Simulation summary

- hexagonal dihafnium silicide [P6_3/mmc]: r²SCAN plasma frequency 2.47 eV, RMS Fermi velocity 4.25 ×10⁵ m/s, electrical resistivity times electron MFP 38.1 ×10⁻¹⁶ Ω m², minimum unscreened plasma frequency 2.05 eV, plasma frequency along the direction where it is highest 3.15 eV, product of resistivity and electron mean free path along the most favourable axis 25.5 ×10⁻¹⁶ Ω m²
- triclinic VPd5Pt5 [P1]: r²SCAN plasma frequency 3.30 eV, RMS Fermi velocity 2.47 ×10⁵ m/s, electrical resistivity times electron MFP 13.2 ×10⁻¹⁶ Ω m², minimum unscreened plasma frequency 3.15 eV, plasma frequency along the direction where it is highest 3.52 eV, product of resistivity and electron mean free path along the most favourable axis 11.8 ×10⁻¹⁶ Ω m²